First-principles data

DFT-PBE gives LiCdGaF6 (P-31c, trigonal) a formation energy from the elements of -2.52 eV/atom. DFT (r2SCAN) gives CsIn(CO3)2 (R-3c) a formation energy from the elements of -1.73 eV/atom. DFT (r2SCAN) predicts that ScAs2P3 (P21/m, monoclinic) has a formation energy from the elements of -0.48 eV/atom. r2SCAN+rVV10 gives Sr9MgSi10P20 (I-4) a formation energy from the elements of -0.78 eV/atom. DFT-PBE gives PdIn2Sn2 (P4bm, tetragonal) a formation energy from the elements of -0.23 eV/atom. hybrid DFT (HSE06) gives ZnGeN2 (C222, orthorhombic) a formation energy from the elements of -0.23 eV/atom. DFT (r2SCAN) gives NaBeN (Cmce, orthorhombic) a formation energy from the elements of -0.75 eV/atom. DFT (r2SCAN) predicts that YAlGe (P63/mmc, hexagonal) has a formation energy from the elements of -0.65 eV/atom. DFT (r2SCAN) predicts that Ca4IrN3 (P21/m, monoclinic) has a formation energy from the elements of -0.86 eV/atom. DFT-PBEsol predicts that Li3Cu2P2 (R-3m, rhombohedral) has a formation energy from the elements of -0.49 eV/atom. DFT (r2SCAN) gives NaBaBr3 (Pnma, orthorhombic) a formation energy from the elements of -2.23 eV/atom. DFT (r2SCAN) predicts that CaLa2ThAs4 (P4/mmm, tetragonal) has a formation energy from the elements of -1.68 eV/atom. r2SCAN+rVV10 predicts that Pt2ZrSe6 (P-31m, trigonal) has a formation energy from the elements of -0.72 eV/atom. DFT-PBEsol gives Li3CaCu2 (P6/mmm, hexagonal) a formation energy from the elements of 0.03 eV/atom. vdW-DF3-opt2 gives Cs2Ag3Cl (P321, trigonal) (non-spin-polarized) a formation energy from the elements of -0.68 eV/atom. hybrid DFT (HSE06) predicts that NaO2H (Cm, monoclinic) has a formation energy from the elements of -0.84 eV/atom. Measurements on YN (Fm-3m) find a formation enthalpy of -301 kJ/mol (298 K). DFT (r2SCAN) gives YN (P63/mmc) (no spin) a formation energy from the elements of -1.85 eV/atom. DFT (r2SCAN) predicts that CsLuO2 (R32, rhombohedral) has a formation energy from the elements of -2.84 eV/atom. DFT (r2SCAN) gives BaBO2(OH) (P21/c) a formation energy from the elements of -2.52 eV/atom. DFT (r2SCAN) predicts that TaW2B2 (P4/mbm, tetragonal) has a formation energy from the elements of -0.40 eV/atom. DFT (r2SCAN) gives Hf4Sn3B4 (P-6m2) a formation energy from the elements of -0.69 eV/atom. r2SCAN+rVV10 predicts that Ge3Br4Cl2 (P-1, triclinic) has a formation energy from the elements of -0.67 eV/atom. hybrid DFT (HSE06) predicts that HgTaO3 (C2/m, monoclinic) has a formation energy from the elements of -2.15 eV/atom. r2SCAN+rVV10 gives Th2NbN3 (Immm, orthorhombic) a formation energy from the elements of -1.62 eV/atom. r2SCAN+rVV10 gives TlTaOI4 (C2, monoclinic) a formation energy from the elements of -1.11 eV/atom. DFT (r2SCAN) predicts that Cu2CoRhO4 (R-3m, rhombohedral) has a formation energy from the elements of -0.92 eV/atom. r2SCAN+rVV10 gives Tl2HgBr4 (Pbam, orthorhombic) a formation energy from the elements of -0.77 eV/atom. DFT (r2SCAN) gives BaBe4O5 (Fmm2, orthorhombic) a formation energy from the elements of -2.88 eV/atom. DFT (r2SCAN) gives Ba4Sb2O (I4mm, tetragonal) a formation energy from the elements of -1.79 eV/atom. r2SCAN+rVV10 predicts that Hg2GeSe4 (I-42m, tetragonal) has a formation energy from the elements of -0.27 eV/atom. Experimentally, HgBr2 (Cmc21) has a formation enthalpy of -170.7 kJ/mol (orthorhombic, 298.15 K). HSE06+D3 predicts that HgBr2 (Cmc21, orthorhombic) has a formation energy from the elements of -0.54 eV/atom. DFT (r2SCAN) predicts that Lu2Hf2TaAg3 (P4/mmm, tetragonal) has a formation energy from the elements of -0.12 eV/atom.